Simulation summary

PBE0 run on Sn2SiSeS3 in Cm (remark: doubtful: it includes the strain energy of another functional's geometry) finished: energy of mixing ΔE_mix (reference states: Sn2SiSe4 and Sn2SiS4, both in space group Cm) = -12.82 meV atom⁻¹